Simulation summary

We ran r²SCAN+U on Ba<sub>2</sub>CrOsO<sub>6</sub> (space group P-6m2, hexagonal) and found that its maximum local magnetic moment is 2.27 Bohr magnetons, its J<sub>s</sub> is 0.00 T and its lowest energy among non-FM spin configurations, referenced to FM is -157 meV per magnetic atom.
We ran TASK on γ-lithium metaaluminate and found that its calculated TASK lowest direct band gap minus fundamental band gap is 0.00 eV.
We ran r²SCAN+U on LiFeCrF<sub>6</sub> (space group P4<sub>2</sub>nm, tetragonal) and found that its heat of formation is -2.93 eV atom⁻¹.
We ran r²SCAN+U on NaV<sub>2</sub>O<sub>3</sub> (space group Cmc2<sub>1</sub>, orthorhombic) and found that its V/N is 10.4 Å^3/atom.